## PtAu in P63/mmc, (10-10) surface, 14.5 Å film
DFT (LDA) results
calculated band gap: 0.00 eV
experimental value: bulk Au0.5Pt0.5 (alloy): band gap 0 eV (metallic, no gap)

## Sc₅Fe in C2/m, #12, (110) surface plane, 12.2 Å film
DFT-r2SCAN results
E_surf: 1.59 J m⁻²

## VMo₂TaS₈ in Pmm2, #25, neutral Vac_Mo center (site 1 of 2), 24-atom cell
PBEsol+DMFT results
largest paramagnetic-state d-shell local moment at long times: 0.342 Bohr magnetons
instantaneous d-shell moment (maximum over sites): 1.768 Bohr magnetons

## A15 V₃Pt in Pm3̄n, #223, Al_Pt center, 12.5% Al
DFT-PBEsol results
near-Fermi-level density of states (DOS, window half-width ≈ 0.4 eV): 1.122 states/eV per atom

## BaSrSO in I-4m2
PBEsol+D3 results
hole conductivity effective mass (directional harmonic mean): 0.617 mₑ
highest Gamma-point phonon wavenumber of the calculated cell: 384.4 cm⁻¹

## Y₄Zn₃Al in R3̄m, #166, Mg_Zn center (site 2 of 2), 16.7% Mg
DFT-r2SCAN results
length of lattice vector a: 5.092 angstrom
unit cell dimension c: 25.00 angstrom
average distance from the impurity site to the 8 nearest atoms: 3.184 angstrom
atomic volume change ΔΩ/Ω0: 2.120 %

## Hf₂TiPt₂NiAl₃ in Amm2, #38
DFT-r2SCAN results
formation energy: -0.92 eV per atom

## SrNi2Ge2 in I4/mmm, (101) surface, 3.8 Å film
DFT-HSE06 results
remark: doubtful
near-Fermi-level density of states (DOS, window half-width ≈ 0.2 eV): 0.272 states/eV per atom